Simulation summary

HSE06 hybrid DFT gives an oxygen vacancy close to the Si(001)–SiO$_{2}$ interface in structural model 3 (at a depth of 2.7 Å in amorphous SiO$_{2}$ from interface 1, 2-fold coordinated by Si) (remark: one site in one model; a metastable level; not converged with the cell's size; this method missed its lab check) a Fermi energy relative to the Si VBM at which charge states +2 and +1 are equally stable of 0.04 eV, a separation of the Si conduction-band bottom from the +2/+1 charge-state transition level, E$_{CBM}$ − ε of 1.09 eV, a (+2/+1) charge transition level above the VBM of amorphous SiO$_{2}$ of 3.63 eV and an E$_{C}$ − E$_{t}$ (+2/+1, a-SiO$_{2}$) of 3.84 eV.